TM gives GaAl2BN4 (I-4) (external pressure of 9 GPa) a mean atomic volume of 9.0 Å³/atom.

r2SCAN predicts that VAuGa (P-62m) (remark: not the ground state) has a net magnetization of 0.82 μ_B/atom.

PBEsol predicts that ordered Cd0.5Hg0.5Te (Pmm2) has a mean atomic volume of 34.3 Å³/atom.

r2SCAN predicts that InGa2B2P5 (R3m) (external pressure of 1.5 GPa) has a lowest zone-center optical phonon frequency (negative if imaginary) of 48.99 cm⁻¹.

PBEsol gives ordered SnPbS1.5Se0.5 (Cm) an incompressibility of 55 GPa.

B3LYP predicts that LuMoO4I (C2/m) has a lowest zone-center optical phonon frequency (negative if imaginary) of 31.19 cm⁻¹.

HSE06 predicts that MoPt4 (I4/m) has a mean atomic volume of 15.0 Å³/atom.

SOGGA gives Co4NbV3 (I4/mmm) a mean atomic volume of 11.8 Å³/atom.

PBEsol gives CsNa2LaBr6 (R3) (remark: without LO-TO splitting) an ω_max(Γ) of 176 cm⁻¹.

PBEsol predicts that Ta (Im-3m) (+2.4% uniaxial strain along [111]) has a mean free path of electrons at 300 K of 3.393 nm.

r2SCAN predicts that ordered TlO3Br0.5Cl0.5 (R3m) has a heat of formation of -0.30 eV per atom.

PET-MAD-S 1.6 (machine-learned potential) gives MgAg2SiSe4 (I-4) an elastic stiffness constant C44 of 17.56 GPa, a Poisson's ratio νH in the Hill approximation of 0.375, a vL (polycrystal) of 3.776 km s⁻¹, a polycrystalline shear wave velocity of 1.691 km s⁻¹ and a Debye temperature derived from elastic moduli of 194.0 K.